Simulation summary

Calculations on the band of the antisymmetric Hf-O stretch of O bonded to two Hf and Mo (mixed with the antisymmetric Mo-O stretch of O bonded to two Hf and Mo; the higher in wavenumber of 2 such; one mode per cell) at the reacting site after the step O-H* + O-MoO2Cl* → (O)2MoO2* + HCl (earlier: MoO2Cl2 binds at O-H and loses Cl as HCl) on hydroxylated monoclinic HfO<sub>2</sub>(001) (bridging OH density 7.6 nm⁻²) (simulation cell of 1.1 nm²) with PBEsol (remark: not checked against measurements; the product may have lower forms; rough, from few k-points) yield an infrared intensity (per cell, summed over both in-plane directions) of 240 km/mol.
With r2SCAN, we obtain for a Zn atom (bonded to 4 O; 2.57 Å from the defect) at an O vacancy holding two H (charge +2; as one H on metal and a hydroxyl; the missing O was bonded to 4 Zn; nearest metals Zn at 1.9 Å, Zn at 1.9 Å, Zn at 2.1 Å, Zn at 3.2 Å and Zn at 3.4 Å) in amorphous In-Zn-O with In:Zn = 1:3 (remark: such values missed their lab check; a learned potential made the glass) a quadrupole coupling C_Q of ⁶⁷Zn of 25.3 MHz and a field-gradient asymmetry η of 0.83.
With PW6B95-D3(BJ)//ωB97X-D3(BJ), we obtain for the gas-phase exchange reaction between SiH<sub>2</sub>I<sub>2</sub> and Si(CH<sub>3</sub>)<sub>3</sub>N(CH<sub>3</sub>)<sub>2</sub> to form SiH<sub>2</sub>IN(CH<sub>3</sub>)<sub>2</sub> + SiI(CH<sub>3</sub>)<sub>3</sub> (remark: not checked against measurements) a reaction enthalpy at 298 K of -34.6 kJ/mol.
With r²SCAN+rVV10, we obtain for a P<sub>i</sub> center in cristobalite-like GeSe<sub>2</sub> [I-42d] a distance from the P atom to its nearest neighbour, Se (charge +3) of 2.47 Å.